Simulation summary

hexagonal La2O3 (space group P-3m1), Ti_La, charge 0, spin 1/2, about Cs symmetry, nucleus: La with 7 O at 2.34 to 2.77 Å, 3.44 Å from the atom with the most spin by r²SCAN on HSE06 geometries (remark: hardly checked against measurements for such a metal; the isotropic part lacks core polarization) → ¹³⁹La Fermi contact hyperfine coupling 30.6 MHz, b(¹³⁹La) (A∥ = a_iso + 2b) -0.59 MHz